Calculated properties

When Ca8As5Cl [I-4] is calculated with r2SCAN+rVV10, the ΔHf is -1.56 eV/atom. When RbBaMoF6 [P-31c] is calculated with r2SCAN+U, the ΔHf is -3.29 eV/atom. We ran r2SCAN meta-GGA on MgTi2 [Cmcm] and found that its ΔHf is 0.07 eV/atom. We ran r2SCAN+rVV10 on hexagonal La3SbN [P6_3/mmc] and found that its ΔHf is -1.28 eV/atom.